According to PBEsol ΔSCF on r²SCAN+rVV10 geometries, a surface Ru atom (bonded to H, 6 Al and 4 Ru, and to C of the adsorbate; 0.1 Å above the adsorbate-free surface's top heavy atom; one of 2 alike) beside reacted InMe3 (split into CH3In (on Al and Ru) and 2 × CH3 (on Al and Ru)) on bare RuAl(110) surface (adsorption density 1.00 nm⁻²) (remark: its lab check passed, but had no case like this; other products may be lower) has a Ru 3d5/2 chemical shift referenced to the substrate's own Ru 3d5/2 line of 0.12 eV.